Hf₄ZnC₂ (Cmcm) by r2SCAN → ħω_p 3.36 eV, root-mean-square Fermi velocity 4.22 ×10⁵ m/s, interconnect figure of merit ρλ 19.3 ×10⁻¹⁶ Ω m², lowest plasma frequency ω_p 2.28 eV, maximum plasma frequency 4.62 eV, resistivity × MFP along the best axis 10.7 ×10⁻¹⁶ Ω m²
Y3Pd4In2 (C2/m) by r2SCAN → ħω_p 3.64 eV, root-mean-square Fermi velocity 4.35 ×10⁵ m/s, interconnect figure of merit ρλ 17.8 ×10⁻¹⁶ Ω m², lowest plasma frequency ω_p 2.71 eV, maximum plasma frequency 4.56 eV, resistivity × MFP along the best axis 12.8 ×10⁻¹⁶ Ω m²
Ba₂RhCuN (P4/mmm) by r2SCAN+rVV10 → ħω_p 4.16 eV, root-mean-square Fermi velocity 6.37 ×10⁵ m/s, interconnect figure of merit ρλ 18.8 ×10⁻¹⁶ Ω m², lowest plasma frequency ω_p 3.07 eV, maximum plasma frequency 5.76 eV, resistivity × MFP along the best axis 11.0 ×10⁻¹⁶ Ω m²
BaFe₂P₂ (I4/mmm) by r2SCAN → ħω_p 1.31 eV, root-mean-square Fermi velocity 3.19 ×10⁵ m/s, interconnect figure of merit ρλ 97.0 ×10⁻¹⁶ Ω m², lowest plasma frequency ω_p 1.31 eV, maximum plasma frequency 1.31 eV, resistivity × MFP along the best axis 93.9 ×10⁻¹⁶ Ω m²
U₃Pt₄ (R-3) by r2SCAN → ħω_p 2.35 eV, root-mean-square Fermi velocity 1.84 ×10⁵ m/s, interconnect figure of merit ρλ 19.9 ×10⁻¹⁶ Ω m², lowest plasma frequency ω_p 2.05 eV, maximum plasma frequency 2.86 eV, resistivity × MFP along the best axis 14.5 ×10⁻¹⁶ Ω m²
RuRh₂Pt₂ (Immm) by r2SCAN → ħω_p 7.10 eV, root-mean-square Fermi velocity 4.67 ×10⁵ m/s, interconnect figure of merit ρλ 5.02 ×10⁻¹⁶ Ω m², lowest plasma frequency ω_p 6.47 eV, maximum plasma frequency 7.75 eV, resistivity × MFP along the best axis 4.24 ×10⁻¹⁶ Ω m²
V₅MnFe₆ (Cmmm) by r2SCAN → ħω_p 3.74 eV, root-mean-square Fermi velocity 3.14 ×10⁵ m/s, interconnect figure of merit ρλ 11.9 ×10⁻¹⁶ Ω m², lowest plasma frequency ω_p 3.63 eV, maximum plasma frequency 3.84 eV, resistivity × MFP along the best axis 11.2 ×10⁻¹⁶ Ω m²
La2Rh3Au4 (Fmmm) by r2SCAN → ħω_p 3.04 eV, root-mean-square Fermi velocity 3.52 ×10⁵ m/s, interconnect figure of merit ρλ 21.8 ×10⁻¹⁶ Ω m², lowest plasma frequency ω_p 2.80 eV, maximum plasma frequency 3.22 eV, resistivity × MFP along the best axis 20.5 ×10⁻¹⁶ Ω m²
orthorhombic MnFeP by r2SCAN → ħω_p 1.48 eV, root-mean-square Fermi velocity 2.41 ×10⁵ m/s, interconnect figure of merit ρλ 62.9 ×10⁻¹⁶ Ω m², lowest plasma frequency ω_p 1.31 eV, maximum plasma frequency 1.75 eV, resistivity × MFP along the best axis 52.3 ×10⁻¹⁶ Ω m²
Ba₃Rh₆PtB₂ (R-3m) by r2SCAN → ħω_p 3.16 eV, root-mean-square Fermi velocity 3.74 ×10⁵ m/s, interconnect figure of merit ρλ 19.8 ×10⁻¹⁶ Ω m², lowest plasma frequency ω_p 2.99 eV, maximum plasma frequency 3.48 eV, resistivity × MFP along the best axis 17.1 ×10⁻¹⁶ Ω m²
Mg₅NiRh₄ (P4/mmm) by r2SCAN → ħω_p 5.69 eV, root-mean-square Fermi velocity 6.55 ×10⁵ m/s, interconnect figure of merit ρλ 10.4 ×10⁻¹⁶ Ω m², lowest plasma frequency ω_p 4.55 eV, maximum plasma frequency 6.19 eV, resistivity × MFP along the best axis 8.50 ×10⁻¹⁶ Ω m²
YThPd2 (Amm2) by r2SCAN → ħω_p 3.96 eV, root-mean-square Fermi velocity 3.98 ×10⁵ m/s, interconnect figure of merit ρλ 13.6 ×10⁻¹⁶ Ω m², lowest plasma frequency ω_p 3.47 eV, maximum plasma frequency 4.53 eV, resistivity × MFP along the best axis 10.6 ×10⁻¹⁶ Ω m²